Simulation summary

compound & symmetry & method & result \\
\hline
NiIrPt$_{2}$ & R3m & r²SCAN & zz component of the Ni electric-field-gradient tensor in its principal axis system -0.57 ×10²¹ V/m²; EFG asymmetry (Ni) 0.00; magnitude of the Ni quadrupole coupling constant 2.23 MHz; Ni NQR frequency ν$_{NQR}$ (highest line) 1.12 MHz \\
ordered Mg$_{0.75}$Cd$_{0.25}$Te & P-4m2 & r²SCAN+rVV10 & zz component of the Cd electric-field-gradient tensor in its principal axis system -0.67 ×10²¹ V/m²; EFG asymmetry (Cd) 0.00 \\